Computed values

Ge3 Si8 Sn1 in P1, neutral silicon-site vacancy (site 4 of 8), supercell size: 24 atoms, reference: pure elements / DFT (LDA) (remark: doubtful: it includes the strain energy of another functional's geometry) / formation energy 2.70 eV
Bi1 Fe1 V1 in F-43m / DFT (r2SCAN) / shear modulus (VRH average) 34.35 GPa / Young's modulus (Voigt–Reuss–Hill average) 95.88 GPa / elastic constant C11 268.3 GPa / elastic constant C12 95.39 GPa / elastic constant C44 16.41 GPa / Poisson's ratio from the Hill-averaged bulk and shear moduli 0.396
Cd4 S1 Se3 in Cm / DFT-PBEsol / length of lattice vector a 15.72 Å / lattice parameter b 4.257 Å / unit cell dimension c 7.374 Å
Al1 In1 N2 in P3m1, neutral nitrogen-site vacancy (next to 1 Al and 3 In), 36 atoms per supercell / DFT-PBEsol / computed maximum gap around the Fermi energy 1.867 eV / computed occupied-unoccupied gap 0.000 eV [expt.: Al0.5In0.5N (alloy, wurtzite, P63mc): optical gap 2.56 eV (film, sputtered on sapphire, degenerate n-type 10^20-10^21 cm-3, Burstein-Moss shifted)]
Ge1 Mo1 Si1 in I4mm / DFT (LDA) / elastic constant C33 437.5 GPa / elastic constant C44 177.9 GPa
Cd3 S1 Se2 in R3 / DFT (r2SCAN) / volume per atom 27.7 A^3/atom
C1 Si1 Sn2 in P-4m2, gallium dopant on a tin site, sublattice concentration 1/16 / DFT (r2SCAN) / mean density of states in a window of roughly ±0.4 eV centred on EF 0.187 states/eV per atom
Pt2 Sn3 in P6_3/mmc, neutral tin-site vacancy (10-fold site), Pt-rich environment, 30 atoms per supercell / DFT-PBE (remark: doubtful: it includes the strain energy of another functional's geometry) / formation energy 0.20 eV